Calculated properties

When an adlayer of AlF on Al/Rh-terminated RhAl(110) (1.01 nm² cell) is calculated with rev-vdW-DF2, the work function Φ at 7.9 nm⁻² is 4.26 eV, the Δq_Bader per adsorbate (mean, negative for electron gain) at 7.9 nm⁻² is 0.69 e, the work function Φ at 9.9 nm⁻² is 4.50 eV, the work function Φ at 10.9 nm⁻² is 4.50 eV and the work function Φ at 11.9 nm⁻² is 4.62 eV. When an In atom (neighbours O at 2.10, 2.12, 2.16, 2.18 and 2.26 Å; nearest metal Zn at 2.88 Å; 2.52 Å from the defect) at an O vacancy (charge +1; the missing O was bonded to 3 In; nearest metals In at 2.1 Å, In at 2.3 Å, In at 2.5 Å, Ga at 3.2 Å and Zn at 3.6 Å) in low-density amorphous InGaZnO4 (4.75 g/cm³) is calculated with HSE06 on r2SCAN geometries (remark: not checked against measurements; a learned potential made the glass; it may ionize in a larger cell; this method's Ga and In couplings were 30 to 70% too small in two measured radicals; the isotropic part lacks core polarization; this form is never the stable one in HSE06), the ¹¹⁵In hyperfine tensor average (Axx + Ayy + Azz)/3 is 834 MHz, the ¹¹⁵In A-tensor principal value (smallest by absolute value) is 824 MHz, the intermediate-magnitude principal value of the ¹¹⁵In hyperfine tensor is 826 MHz and the principal value of A(¹¹⁵In) with the largest magnitude is 852 MHz. We ran RPBE//rev-vdW-DF2 on Pd15P2 (R-3) (remark: not checked against measurements; counts from a falsely ferromagnetic state of an element) and found that its harmonic Gibbs free energy of formation at 200 °C from solid Pd and black phosphorus is -0.271 eV/atom, its harmonic Gibbs free energy of formation at 300 °C from solid Pd and black phosphorus is -0.274 eV/atom and its harmonic Gibbs free energy of formation at 400 °C from solid Pd and black phosphorus is -0.276 eV/atom. When the aqueous cleavage of the Si-O bond of Si(OH)3-OAl(OH)3⁻ (a cluster model of a silicate of Al) by water (helped by H3PO4) (associative attack at 1 molar etchant, with 3 more water molecules included explicitly) is calculated with ωB97M-V/SMD//B3LYP-D4 (remark: this method missed its lab check; includes the metal's uptake of water; the metal may hold too few waters; forms with a further bridge, which can be much lower, were left out), the relative Gibbs energy of the pre-reactive complex (25 °C, separated reactants as zero) is -5.1 kJ mol⁻¹, the G(TS1) − G(separated reactants) for Si–O formation at 25 °C is 67.5 kJ mol⁻¹, the ΔG for forming the first intermediate, an adduct, from the separate reactants at 25 °C is 58.1 kJ mol⁻¹, the ΔG(separated reactants → adduct Int2) at 25 °C is 46.9 kJ mol⁻¹, the Gibbs free energy of TS3 (Si-O bond cleavage) relative to the separated reactants at 25 °C is 51.5 kJ mol⁻¹ and the relative Gibbs energy of the post-reaction complex (25 °C, separated reactants as zero) is 3.6 kJ mol⁻¹. We ran transition-state theory on r2SCAN+rVV10 on the reaction [C5H7O2]* + Ru(C6H6)(chd) → [C5H7O2]Ru(C6H6)* + chd (Ru(C6H6)(chd) = (benzene)(1,3-cyclohexadiene)ruthenium) at a full inhibitor layer of acetylacetone (enol) (bound by Hacac → C5H7O2* + ½ H2; 3.4 per nm²), less one molecule per cell, on pristine (100) surface of TiN (10 Pa gas pressure, 1.78 nm² cell) (remark: not checked against measurements; a higher saddle may lie on the way; a spectator ligand has slipped on or left its metal; from a constrained structure, not a true saddle; its electronic state is in doubt; the separated products may be too high; with estimated vibrations) and found that its log10(r_net / s⁻¹) per site at 150 °C, competing reactions neglected is -31.3, its log10(r_net / s⁻¹) per site at 250 °C, competing reactions neglected is -25.5 and its log10(r_net / s⁻¹) per site at 350 °C, competing reactions neglected is -21.6. When a hydroxyl's O at an O vacancy holding two H (charge +2) in amorphous In-Ga-Zn-O (In:Ga:Zn = 3:1:2) is calculated with r2SCAN ΔSCF (remark: a learned potential made the glass; some sites include a lasting rearrangement of the glass), the 1-standard-deviation spread of the O 1s XPS chemical shift over 5 sites is 0.38 eV. When gaseous PtI is calculated with PBE0-D3(BJ) (remark: spin-orbit coupling is treated only roughly), the total dipole moment is 1.83 D, the highest occupied molecular orbital (HOMO) energy is -6.75 eV, the calculated frontier orbital energy gap is 2.43 eV, the zero-point vibrational energy is 1.4 kJ mol⁻¹, the S⦵(298 K) is 275 J/(mol K) and the harmonic vibrational frequency of the most intense IR band is 227 1/cm. When the gas-phase dissociative electron attachment e⁻ + TiCl3(NHtBu) → TiCl3 + NHtBu⁻ is calculated with ωB97M-V//ωB97X-D3(BJ) (remark: not checked against measurements), the 0 K thermochemical limit for the reaction is 2.42 eV.